Calculated properties

crystal & case & theory & remark & result \\
\hline
Be + Re system (two neutral atoms in free space) & classical trajectories on the repulsive branch of the lowest potential curve found, Be impinging on stationary Re, laboratory impact energy & scalar-relativistic r2SCAN & not checked against measurements & nuclear stopping cross section at 105 eV 21.8 eV Å²; nuclear stopping cross section at 315 eV 36.9 eV Å²; nuclear stopping cross section at 1048 eV 57.8 eV Å²; nuclear stopping cross section at 3145 eV 76.6 eV Å² \\
[WO2(H3SiO4)2(H2O)2] in aqueous solution & distorted octahedral, singlet, ligand bound by 2 O, protonated at O ×6; ligand, in any protonation state: silicate & B3LYP-D4/C-PCM with no outer waters & - & highest ν_harm 3809 1/cm \\
amorphous Al2O3 with 7.2 OH per nm² & tricarbonyl(trimethylenemethane)ruthenium adsorbed on a full inhibitor layer of butylphosphonic acid (bound by BuPO3H2 + OH* → PC4H10O3* + H2O; 5.4 per nm²), less one molecule per cell,, 1.11 nm² cell & transition-state theory on optB88-vdW//r2SCAN+rVV10 & not checked against measurements; one patch of a glass that a learned potential made; the reference layer relaxed to a lower form; the slab has a lower form; with estimated vibrations & kB T² d ln k_des/dT for molecular desorption at 250 °C 0.69 eV; log10(k_des/s⁻¹) for molecular desorption at 150 °C 9.3; log10(k_des/s⁻¹) for molecular desorption at 250 °C 10.9; log10(k_des/s⁻¹) for molecular desorption at 350 °C 11.9 \\
aqueous conversion of Si(NH2)(NHSiH3)3 and H3PO4 into NH3 and Si(NHSiH3)3(OP(O)(OH)2) & 1 mol dm⁻³ in pure water, undissociated forms, no explicit solvent & ωB97M-V/C-PCM//B3LYP-D4 & checked against only a few measurements & reaction Gibbs energy ΔrG at 25 °C -30.6 kJ mol⁻¹ \\
gaseous AuCl(CO) & name: carbonylchlorogold & binary-encounter-Bethe (BEB) theory on Hartree-Fock orbitals with an ωB97M-V threshold & not checked against measurements; Hartree-Fock's electronic state may differ from DFT's & electron-impact ionisation rate coefficient for Maxwellian electrons at kT = 2 eV 2.5e-16 m³/s; electron-impact ionisation rate coefficient for Maxwellian electrons at kT = 3 eV 2.1e-15 m³/s; electron-impact ionisation rate coefficient for Maxwellian electrons at kT = 5 eV 1.4e-14 m³/s; electron-impact ionisation rate coefficient for Maxwellian electrons at kT = 10 eV 7.3e-14 m³/s \\
amorphous Ga-Zn-O with Ga:Zn = 1:1 & Ga atom (neighbours O at 1.82, 1.83 and 1.88 Å; nearest metal Zn at 2.63 Å; 2.72 Å from the defect) with the most spin in its sphere at an O vacancy holding one H (charge 0; as H on metal; the missing O was bonded to 1 Ga and 2 Zn; nearest metals Zn at 1.5 Å, Zn at 2.1 Å, Ga at 2.7 Å, Ga at 3.0 Å and Ga at 3.4 Å) & HSE06 on r2SCAN geometries & not checked against measurements; a learned potential made the glass; this method's Ga and In couplings were 30 to 70% too small in two measured radicals; the isotropic part lacks core polarization; this form is never the stable one in HSE06 & ⁶⁹Ga isotropic hyperfine coupling constant 1759 MHz; principal value of A(⁶⁹Ga) with the smallest magnitude 1684 MHz; ⁶⁹Ga HFC tensor principal value of intermediate magnitude 1686 MHz; principal ⁶⁹Ga hyperfine coupling constant of largest magnitude 1908 MHz \\
amorphous Ga-Zn oxide (Ga:Zn = 1:5) & Zn atom (bonded to 4 O; 2.83 Å from the defect) at an O vacancy (charge 0; the missing O was bonded to 1 Ga and 2 Zn; nearest metals Ga at 1.6 Å, Zn at 1.7 Å, Zn at 2.4 Å, Zn at 2.8 Å and Zn at 2.8 Å) & r2SCAN meta-GGA & such values missed their lab check; a learned potential made the glass & ⁶⁷Zn NQCC (C_Q) 17.2 MHz; EFG asymmetry parameter η 0.26 \\
the gas-phase dissociative electron attachment e⁻ + ZnCl(NiPr2) → ZnCl⁻ + NiPr2 & - & ωB97M-V//ωB97X-D3(BJ) & not checked against measurements & 0 K thermochemical threshold energy 0.87 eV \\